| Formula | Space group | System | Method | Remark | Result |
|---|---|---|---|---|---|
| HZO | Pc | Ga atom occupying a Hf lattice site, polar orthorhombic, layer-by-layer Hf/Zr ordering on (001), defect charge -1 | r2SCAN | such values missed their lab check, which had only other elements; the frozen core may make Hf's shifts 10 to 20% too large | initial-state Hf 4f BE shift vs. pristine bulk (one atom, 3.5 Å from defect center) -0.14 eV; initial-state Hf 4f BE shift vs. pristine bulk (one atom, 3.7 Å from defect center) -0.36 eV |
| monoclinic hafnium oxide | - | H–Y defect pair (Hᵢ–Y_Hf), q = 0 | r2SCAN | such values missed their lab check, which had only other elements; the frozen core may make Hf's shifts 10 to 20% too large | initial-state Hf 4f BE shift vs. pristine bulk (one atom, 2.8 Å from defect center) 0.14 eV; initial-state Hf 4f BE shift vs. pristine bulk (one atom, 3.1 Å from defect center) 0.18 eV; initial-state Hf 4f BE shift vs. pristine bulk (one atom, 4.0 Å from defect center) 0.02 eV |
| hafnium silicate | I4₁/amd | vacancy on the Si sublattice, q = -4 | r2SCAN | such values missed their lab check, which had only other elements; the frozen core may make Hf's shifts 10 to 20% too large | mean initial-state Hf 4f binding energy shift of 2 atoms at 2.8 Å from the defect centre, relative to the pristine crystal -1.65 eV; mean initial-state Hf 4f binding energy shift of 2 atoms at 3.8 Å from the defect centre, relative to the pristine crystal -1.53 eV |